Simulation summary

r2SCAN gives Ir [Fm-3m] (in compression along [111], other stresses relaxed) (remark: past the first instability in r2SCAN) an Ir–Ir distance for the most elongated neighbor pair under 10% compressive strain of 2.807 angstrom, an Ir–Ir distance for the most elongated neighbor pair under 12% compressive strain of 2.840 angstrom, an Ir–Ir distance for the most elongated neighbor pair under 14% compressive strain of 2.886 angstrom, an Ir–Ir distance for the most elongated neighbor pair under 14.5% compressive strain of 2.900 angstrom, an Ir–Ir distance for the most elongated neighbor pair under 16% compressive strain of 2.944 angstrom and an Ir–Ir distance for the most elongated neighbor pair under 18% compressive strain of 3.101 angstrom.